{"formula": "ScBi2FeO6", "sg": "R3", "case": "neutral O vacancy (site 1 of 2), 30-atom cell, from the pure elements", "xc": "DFT (r2SCAN)", "remark": "not the ground state; doubtful: it includes the strain energy of another functional's geometry", "formation energy E_f [eV]": 4.63}